DFT results

LiNi3Cu3Ge (Amm2) by r2SCAN+rVV10 (remark: doubtful: it includes the strain energy of another functional's geometry) -> ΔEf -0.07 eV atom⁻¹
AuPdAl4 (Cccm) by PET-OMat-S (machine-learned potential) -> ΔEf -0.39 eV atom⁻¹
TmTb2CrNi2 (Pnma) by PBE -> ΔEf -0.18 eV atom⁻¹
Ge3Sn (P63mc) by PBE+D2 (remark: doubtful: it includes the strain energy of another functional's geometry) -> ΔEf 0.07 eV atom⁻¹
Pt2Mo-type VNi2 by MACE-MPA-0 (machine-learned potential) -> ΔEf -0.23 eV atom⁻¹
ordered ZnS0.5Se0.5 (P3m1, trigonal), 25% unlike-species pairs, P3m1 ordering by PBE -> ΔEf -0.74 eV atom⁻¹
AgReO4 (I41/a) by PBEsol -> ΔEf -1.20 eV atom⁻¹ [lab value: formation enthalpy = -736.38 kJ/mol, or -1.272 eV/atom]
ordered Hf0.5Zr0.5NbO4 (C222, orthorhombic) by PBEsol -> ΔEf -2.96 eV atom⁻¹
PbCdS2 (P-6m2) by PBE+D3(BJ) -> ΔEf -0.38 eV atom⁻¹
RbLaRu2O6 (P4/mmm) by MACE-MPA-0 (machine-learned potential) -> ΔEf -1.81 eV atom⁻¹
MgInCH (P4/mmm, tetragonal) by PBEsol -> ΔEf 0.52 eV atom⁻¹
Ge2SbBiTe5 (P3m1, trigonal) by PBE (remark: doubtful: it includes the strain energy of another functional's geometry) -> ΔEf -0.15 eV atom⁻¹